DFT results

MnFe2MgN (P4/mmm), +2% biaxial strain in the (001) plane, other dimensions held; HSE06; theoretical energy gap 0.0 eV
tetragonal Sb2O2Te (I4/mmm, #139); HSE06; ΔEf -0.7 eV per atom